First-principles data

With DFT-r2SCAN, we obtain for Cd₂HgS₃ in Imm2 (-2.25% (001) biaxial strain) a lowest optical phonon at the zone centre (negative if imaginary) of 25.85 cm⁻¹.
With PBE+rVV10L+U, we obtain for TiTa₃O₈ in P4/mmm a magnetic moment of 0.16 μB per atom.
With PBEsol+D3(BJ), we obtain for LiBeAs in P4/nmm (+2.25% (110) biaxial strain) an energy relative to the unstrained cell of 3.797 meV/atom and a mean in-plane stress, positive in tension of 1.924 GPa.
Calculations on MoFe2B4 in Immm (-0.5% uniaxial strain along [010]) with DFT-PBEsol yield a longest distance from B to its first shell of neighbours of 2.060 Å and a mean transverse strain of 0.170 %.
With PBE+U, we obtain for KNaVF₅ in Cmcm a formation energy of -3.10 eV per atom.
Calculations on InAlGe in P6₃/mmc with DFT-PBEsol yield a volume of 22.0 Å³ per atom.
With PBE+D3(BJ), we obtain for W4Se5Te3 in Cm (-0.8% biaxial strain in the (100) plane) a lattice constant a of 27.12 Å, a lattice constant b of 3.332 Å, a lattice constant c of 5.766 Å, a density of 9.868 g/cm³, a mean distance to the nearest neighbour of 2.579 Å and a shortest distance from Se to its first shell of neighbours of 2.525 Å.
With DFT-PBE, we obtain for Cs₂CuBiBr₆ in P4/mmm a volume of 36.8 Å³ per atom.
With DFT-PBEsol, we obtain for PbSc₂ZrO₆ in P2₁/c an electron effective mass of 0.57 electron masses.
Calculations on Ga₄Sb₃As in Cm ((001) in-plane biaxial strain of +2%, no out-of-plane cell relaxation) with MACE-MPA-0 (machine-learned potential) yield an energy relative to the unstrained cell of 7.996 meV/atom and a mean in-plane stress, positive in tension of 2.166 GPa.
Calculations on antifluorite Li2S in Fm-3m with GW (G0W0@PBEsol) yield a calculated smallest direct gap of 5.915 eV.
With DFT-r2SCAN, we obtain for MnFe2CoNi8 in Pmm2 (remark: doubtful: it includes the strain energy of another functional's geometry) a formation energy of -0.15 eV per atom.
With DFT-PBE, we obtain for PtNiSi in F-43m (at 5 GPa) a volume of 14.4 Å³ per atom.
With DFT-PBE, we obtain for AuNi3 in Pm-3m a lowest optical phonon at the zone centre (negative if imaginary) of 130.4 cm⁻¹.
With rev-vdW-DF2, we obtain for PtReSe₄ in P3m1 (under an applied pressure of 3 GPa) a volume of 20.3 Å³ per atom.
With PET-OMat-S (machine-learned potential), we obtain for CsPbCl₃ in I4/mcm a formation energy of -1.71 eV per atom.